Simulation summary

[r²SCAN] VNi12Al3 [P4/mmm]: formation enthalpy = -0.39 eV/atom